Simulation summary

Within r²SCAN, Fe2Pd3 (Cmcm, No. 63) is found to have a V_zz at the Fe nucleus of 0.64 ×10²¹ V/m² and an asymmetry parameter of the electric field gradient at Fe of 0.07. Within r2SCAN+U, Ra2UO4 (Pbam, No. 55) is found to have a V_zz at the Ra nucleus of -32.5 ×10²¹ V/m² and an asymmetry parameter of the electric field gradient at Ra of 0.26.